Within ωB97M-V//ωB97X-D3(BJ), gaseous TeCl(OSiMe3) (name: chloro(trimethylsiloxo)tellurium) is found to have an energy change of the cation on relaxation from the neutral geometry of -0.33 eV and an anion energy change on optimisation from the neutral molecule's geometry of -1.53 eV.